DFT results

We ran vdW-DF3-opt1 on YAgS2 in C2 and found that its harmonic average of the effective mass of holes over crystal directions is 0.596 m₀.
We ran HSEsol on Ru3Zn2Ge in P2/m and found that its cell volume per atom is 13 A^3/atom.
We ran PET-OMat-S (machine-learned potential) on In3GaSbAs3 in Amm2 and found that its arithmetic mean of the Voigt and Reuss shear moduli is 25.67 GPa, its Hill-averaged Young's modulus is 65.18 GPa, its Poisson's ratio (Voigt–Reuss–Hill average) is 0.270, its estimated Vickers hardness (empirical correlation) is 3.876 GPa, its isotropic aggregate VP is 3.915 km s⁻¹ and its polycrystalline shear wave velocity is 2.199 km s⁻¹.
When CdSiPSb in I212121 (on the lattice of CdSiPAs) is calculated with hybrid DFT (HSE06), the calculated energy gap is 1.1 eV.
We ran DFT (r2SCAN) on GaSbS2 in P2/c and found that its average distance d_avg from Sb to the 2 nearest atoms is 2.707 Å.
We ran PET-OMat-S (machine-learned potential) on LaMoN3 in Ama2 (constrained to the YMoN3 lattice) (remark: without LO-TO splitting) and found that its highest optical phonon frequency at Γ is 927 cm^-1.
We ran HSE12s on MnP-type palladium monogermanide in Pnma and found that its density of states N(E) averaged over approximately EF ± 0.4 eV is 0.261 states/eV per atom and its highest Γ-point phonon frequency of the simulation cell is 241.4 cm^-1.
We ran PET-OMat-S+D3(BJ) (machine-learned potential) on AuHSe in Aem2 and found that its highest Γ-point phonon frequency of the simulation cell is 2232 cm^-1.
We ran vdW-DF on YFI2 in P63/mmc ((11-20)-plane biaxial strain: -3%) and found that its calculated energy gap is 2.6 eV.
When C2HgN2S2 in C2/m (external pressure of 2 GPa) is calculated with rVV10, the softest optical mode frequency at q = 0 (negative if unstable) is 33.96 cm^-1.
We ran evGW0@r2SCAN on MgHg3Se4 in P-43m (on the lattice of MgHg3S4) and found that its calculated Eg (direct) is 0.945 eV.
When BaSrAg4Ge2Si2 in Amm2 (+4.5% biaxial strain in the (001) plane, other dimensions held) is calculated with hybrid DFT (HSE06), the density of states N(E) averaged over approximately EF ± 0.2 eV is 0.314 states/eV per atom, the energy relative to the unstrained structure is 34.48 meV per atom and the average in-plane normal stress (+ tensile, − compressive) is 5.043 GPa.